First-principles data

formula & functional & computed largest energy gap near the Fermi level [eV] & computed energy gap between occupied and unoccupied states [eV] & expt. \\
\hline
A-type Y₂O₃ & DD-RSH-CAM & 7.182 & 7.182 & Y2O3 (Ia-3): band gap = 5.6 eV (approximate) \\